First-principles data

r2SCAN shifted to the HSE06 gap run on Ca2InRuO6 (space group C2/m, #12) finished: calculated excess of the optical onset over the energy gap = 0.17 eV, threshold energy for direct absorption of 10 per micrometer = 2.98 eV, direct optical absorption coefficient α at λ = 589 nm = 0.00 per μm, theoretical maximum power conversion efficiency of a 0.5 μm thick solar cell from direct absorption = 9.4 %
r2SCAN run on AlZr6N4 (space group Cmcm, #63) finished: elastic constant C44 = 101 GPa, elastic constant C55 = 127 GPa, elastic constant C66 = 152 GPa
r2SCAN run on BaPt4In6 (space group P-6m2, #187) finished: ε2 at 3 eV excluding the intraband (Drude) term = 8.9, ε2 at 5 eV excluding the intraband (Drude) term = 6.1
r2SCAN run on Fe2Pt3Al (space group Cmmm, #65) finished: elastic constant C11 = 307 GPa, elastic constant C12 = 182 GPa, elastic constant C13 = 157 GPa, elastic constant C22 = 303 GPa, elastic constant C23 = 156 GPa, elastic constant C33 = 311 GPa